Computed values

We ran vdW-DF2 on HfZrTiN3 (P3m1) (-1.5% biaxial strain in the (0001) plane) (remark: doubtful: the k-mesh, or the interpolation on it, may be too coarse) and found that its density of states within about 0.2 eV of the Fermi energy is 0.341 states/eV per atom.
When MoTaC2 (#123) is calculated with r²SCAN, the density of states within about 0.2 eV of the Fermi energy is 0.451 states/eV per atom, the average v_F is 7.057 10⁵ m/s, the polycrystalline shear modulus in the Voigt-Reuss-Hill approximation is 207.7 GPa, the polycrystalline Young's modulus (Hill) is 517.7 GPa, the second-order elastic constant C11 is 612.6 GPa and the second-order elastic constant C12 is 287.2 GPa.
We ran vdW-DF-cx on PtCoSi2 (#26) and found that its density of states within about 0.2 eV of the Fermi energy is 0.226 states/eV per atom.
When SbTaAs2Cl2 (#156) (external pressure of 4 GPa) is calculated with LDA, the density of states within about 0.2 eV of the Fermi energy is 0.745 states/eV per atom.
We ran PBEsol on monoclinic tantalum(IV) telluride (#12) (+2.4% isotropic strain within the (001) plane) and found that its density of states within about 0.2 eV of the Fermi energy is 0.408 states/eV per atom.
We ran LDA on SnCuAg2 (#156) (external pressure of 5 GPa) and found that its density of states within about 0.2 eV of the Fermi energy is 0.338 states/eV per atom.
We ran PBE on NbTi2MoN4 (P4/mmm) and found that its density of states within about 0.2 eV of the Fermi energy is 0.539 states/eV per atom.
When indium monobismuthide (InBi) (#129) is calculated with vdW-DF-cx, the density of states within about 0.2 eV of the Fermi energy is 0.260 states/eV per atom and the average v_F is 6.758 10⁵ m/s.